Computed values

formula & space group & system & method & remark & lowest Γ-point phonon frequency excluding acoustic modes (imaginary reported as negative) [1/cm] \\
\hline
ordered Ga2S0.5Te2.5 & #12 & - & MACE-MPA-0 (machine-learned potential) & - & -107.0 \\
Nb5 Te2 & #139 & - & r2SCAN+D3(BJ) & - & 13.06 \\
As1 Br2 Cl1 Sr3 & #123 & - & DFT-PBEsol & doubtful: two programs disagree under PBEsol & -65.38 \\
Li2 S1 Sn1 Te2 & #156 & - & DFT (r2SCAN) & - & 32.95 \\
inverse perovskite La3InN & - & (001) plane strained biaxially by +3% & DFT-PBEsol & - & 73.15 \\
Co3 Mo1 Si5 & #119 & - & GFN1-xTB (tight binding) & - & 82.34 \\
Fe3 Ni1 Zr2 & #166 & - & SevenNet-l3i5 (machine-learned potential) & not the ground state & 114.7 \\
Al1 Ir1 Mn1 Ni1 & #47 & - & DFT-PBEsol & - & 146.4 \\
Al1 As2 In4 Sb3 & #44 & - & DFT-PBEsol & - & 33.40 \\
N1 O2 Pb1 Ta1 & #123 & - & DFT-PBEsol & - & -241.6 \\
C4 Hf1 Si1 Ta2 & #156 & - & HISS & - & 67.84 \\
Ca1 In4 Sc2 & #139 & - & PET-OMat-S (machine-learned potential) & - & 67.58 \\
As2 Cs1 Mg4 P1 & #123 & - & AM05 & - & 44.39 \\
Ir1 Na1 S2 & #164 & - & DFT-PBEsol & - & 113.9 \\
Co3 Ir3 Ta1 W1 & #38 & - & PET-OMat-S (machine-learned potential) & - & 93.76 \\
Al4 Cd1 Co1 O8 & #216 & - & PET-OMat-S (machine-learned potential) & - & 154.0 \\